| compound | space group | case | theory | result |
|---|---|---|---|---|
| LaZr2Ga2 | I4/mmm | - | WC | computed bandgap energy 0.00 eV |
| AlB2-type NbB2 | P6/mmm | - | r²SCAN | atomic volume 9.2 A^3/atom |
| SiGeO4 | Cc | +0.8% biaxial strain in the (001) plane | r²SCAN | strain perpendicular to the (001) plane -0.187 % |
| Na2ThSb2 | P-3m1 | - | MS1 | computed bandgap energy 1.00 eV |